First-principles data

## WCl5 adsorbed on the bare (110) facet of Ta, coverage 0.81 per nm², intact
rev-vdW-DF2 results
remark: at best metastable, as a reacted form is lower in r2SCAN+rVV10
closest bonding distance of adsorbate W to surface Ta: 2.64 Å